First-principles data

* Mn3MgTe4 in Pmma: r2SCAN+rVV10 density 5.91 g/cm³, energy above competing phases 13 meV/atom
* CsTlF2 in C2/c: r2SCAN+rVV10 density 6.57 g/cm³, energy above competing phases 5 meV/atom, cohesive energy 3.63 eV/atom
* CoFeKAs2 in P4/nmm: DFT-r2SCAN density 5.02 g/cm³, energy above competing phases 21 meV/atom, cohesive energy 3.56 eV/atom, states at Fermi level 0.27 per eV per atom
* MgNa3AsS in P2_1/m: r2SCAN+rVV10 density 2.60 g/cm³, energy above competing phases 21 meV/atom, cohesive energy 2.90 eV/atom